Task: estimate the rev-vdW-DF2 result for the reaction of adsorbed NH$_{3}$ with adsorbed F to form adsorbed NH$_{2}$ and HF on the Si-terminated (210) surface of HfSi (lattice constants b < c < a).
Answer: TS N···H distance (bond cleavage) 2.08 Å, H-F bond length in the transition state (forming bond) 0.98 Å, modulus of the imaginary harmonic frequency of the transition structure on a rigid slab 185 cm^-1, net QTAIM charge on the adsorbate in the transition state -0.71 e and zero-point energy correction to the forward activation energy -0.09 eV

Q: What does rev-vdW-DF2 give for the reaction HfCp(NH)Cl2* → HfCpNCl2* + H* on Hf/N-terminated HfN(100) (remark: the barrier may be too low, as DFT didn't follow the whole path)?
A: The TS N···H distance (bond cleavage) is 1.37 Å, the modulus of the imaginary harmonic frequency of the transition structure on a rigid slab is 1301 cm^-1, the net QTAIM charge on the adsorbate in the transition state is -1.51 e and the zero-point energy correction to the forward activation energy is -0.11 eV.